DFT results

Compound & System & Method & Remark & Reaction energy of the ligand's uptake [eV] \\
\hline
non-crystalline ZrF$_4$ & reaction ZrH2* + F* + SiH4(g) → ZrH3* + SiH3F(g) at a top Zr atom (originally bonded to 6 F), 1.39 nm² surface cell & ωB97M-V//r2SCAN+rVV10 & not checked against measurements; one site of one small amorphous model & 0.78 \\
CaF$_2$(111) & reaction Ca(C2H5)* + F* + C2H6(g) → Ca(C2H5)2* + HF(g) at a top Ca atom (originally bonded to 7 F), 1.52 nm² surface cell & RPBE//r2SCAN+rVV10 & not checked against measurements & 3.62 \\
(01$\bar{1}$2) surface of α-AlF$_3$ at its hexacoordinate site & reaction Al* + F* + Hacnac(g) → Al(acnac)* + HF(g) (acnac = 4-iminopent-2-en-2-olate) at a top Al atom (originally bonded to 6 F), 1.92 nm² surface cell & r2SCAN+rVV10 & not checked against measurements & -1.03 \\
HfF$_4$(100) & reaction Hf* + N2H4(g) → Hf(N2H4)* at a top Hf atom (originally bonded to 6 F), 1.52 nm² surface cell & HSE06-D3(BJ)//r2SCAN+rVV10 & not checked against measurements & -1.82 \\
LiF(100) & reaction Li* + F* + Hacnac(g) → Li(acnac)* + HF(g) (acnac = 4-iminopent-2-en-2-olate) at a top Li atom (originally bonded to 5 F), 1.18 nm² surface cell & rev-vdW-DF2//r2SCAN+rVV10 & not checked against measurements & 1.45 \\
ScF$_3$(100) (6-fold coordinated site) & reaction ScBr2* + F* + SiBr4(g) → ScBr3* + SiFBr3(g) at a top Sc atom (originally bonded to 6 F), 1.62 nm² surface cell & ωB97M-V//r2SCAN+rVV10 & not checked against measurements; a state may be metastable & 0.13 \\
β-ZrF$_4$(100) with one extra ZrF$_4$ unit & reaction ZrH* + F* + H2(g) → ZrH2* + HF(g) at the added Zr atom (originally bonded to 6 F), 1.54 nm² surface cell & HSE06-D3(BJ)//r2SCAN+rVV10 & not checked against measurements & 1.71 \\
Cu$_2$O(111) at zero adsorbate coverage & reaction CuCl(NH3)* + NH3(g) → CuCl(NH3)2* at a top Cu atom (originally bonded to 1 O), 1.24 nm² surface cell & rev-vdW-DF2//r2SCAN+rVV10 & not checked against measurements; a state may be metastable; another spin state is close in energy; its electronic state is in doubt & -0.86 \\
fluorinated m-ZrO$_2$($\bar{1}$11) with 18.0 F/nm² & reaction Zr(acac)* + F* + Hacac(g) → Zr(acac)2* + HF(g) at a top Zr atom (originally bonded to 6 F; already out on the surface, 6.4 Å from its lattice site), rebuilt surface structure, A$_{cell}$ = 1.33 nm² & rev-vdW-DF2//r2SCAN+rVV10 & not checked against measurements; includes a rearrangement of the surface; the last uptake includes an O atom's return to its site; the surface has many rebuilt forms, and lower ones may exist; the surface is metastable, as it has a lower form & -0.55 \\
fluorinated bixbyite Y$_2$O$_3$(111) with 3.1 F/nm² & reaction YI2* + F* + HI(g) → YI3* + HF(g) at a top Y atom (originally bonded to 3 O and 3 F), 1.94 nm² surface cell & r2SCAN+rVV10 & not checked against measurements; a state may be metastable & 0.37 \\
CoF$_2$(110) & reaction Co(hfac)* + F* + Hhfac(g) → Co(hfac)2* + HF(g) at a top Co atom (originally bonded to 5 F), 1.25 nm² surface cell & rev-vdW-DF2//r2SCAN+rVV10 & not checked against measurements; its electronic state is in doubt & 0.19 \\
a-SiO$_2$ with 1.4 free OH/nm² & reaction Si(OiPr)2* + iPrOH(g) → Si(OiPr)3* + H* (on O) at a top Si atom (originally bonded to 4 O), 1.45 nm² surface cell & HSE06-D3(BJ)//r2SCAN+rVV10 & not checked against measurements; a state may be metastable; another Si also takes a fifth neighbour, which the equation doesn't show; one patch of a glass that a learned potential made; the site is in a strained three-membered ring; the surface is metastable, as it has a lower form & -0.66 \\
pristine α-Al$_2$O$_3$(0001) & reaction AlCl3* + N2H4(g) → AlCl3(N2H4)* at a top Al atom (originally bonded to 3 O), 1.37 nm² surface cell & HSE06-D3(BJ)//r2SCAN+rVV10 & not checked against measurements; a state may be metastable & 1.07 \\
CrF$_3$(01$\bar{1}$2) slab at its fivefold-coordinated site & reaction Cr(CH3)* + F* + Al(CH3)3(g) → Cr(CH3)2* + AlF(CH3)2(g) at a top Cr atom (originally bonded to 5 F), 1.27 nm² surface cell & rev-vdW-DF2//r2SCAN+rVV10 & not checked against measurements; a state may be metastable; its electronic state is in doubt & 0.16 \\
SnF$_4$(001) & reaction Sn(NMe2)2* + F* + Ga(NMe2)3(g) → Sn(NMe2)3* + GaF(NMe2)2(g) at a top Sn atom (originally bonded to 6 F), 1.65 nm² surface cell & rev-vdW-DF2//r2SCAN+rVV10 & not checked against measurements; a state may be metastable & -0.26 \\
AgCl(100) & reaction Ag* + Cl* + HBr(g) → AgBr* + HCl(g) at a top Ag atom (originally bonded to 4 Cl), 1.81 nm² surface cell & HSE06-D3(BJ)//r2SCAN+rVV10 & not checked against measurements; the whole slab distorted, so it may not be the real surface & -0.35 \\